Calculated properties

r2SCAN predicts that Wᵢ in rhombohedral LAO (remark: the guest may have taken a host atom's site) has a QTAIM charge of the W atom with the defect in the +6 charge state of 3.13 e and a QTAIM charge of the W atom with the defect in the +5 charge state of 2.81 e.